When LaNiRhGa2 in P4/nmm is calculated with DFT-r2SCAN, the formation energy is -0.7 eV atom⁻¹.

We ran DFT-r2SCAN on CuHf4Si4 in No. 12 and found that its total magnetic moment per atom is 0.0 μB per atom.